transition-state theory on r2SCAN+rVV10 (no better than guessing on published processes) gives the initial uptake of bis(ethylcyclopentadienyl)ruthenium after the inhibitor acetic acid (100 Pa; a layer with a one-molecule gap in each cell wherever it stays, which leaves SiOCH with none) on bare Ru(0001) against SiOCH (modelled by methylated amorphous SiO$_2$ with 2.8 Si-CH$_3$ and 1.4 OH per nm²) (precursor at 10 Pa) (remark: this method missed its lab check on sticking probabilities; first steps on ideal surfaces, not a film's selectivity; one patch of a glass that a learned potential made; the slab may have a lower form; this approach missed its lab check on selectivity; uptake on Ru(0001) is rough; uptake on SiOCH may be too high) an orders of magnitude by which uptake on Ru(0001) is faster than on SiOCH at 250 °C of 11.0 and an orders of magnitude by which uptake on Ru(0001) is faster than on SiOCH at 350 °C of 8.4.